Calculated properties

- tetragonal SrSnP [P4/nmm], (100) facet, 4.3 Å thick: PBEsol work function Φ 3.44 eV
- rhombohedral Li₇ZnSi₄ [R3̄m], far configuration: PBEsol mean density of states in a window of roughly ±0.4 eV centred on E_F 0.203 states/eV per atom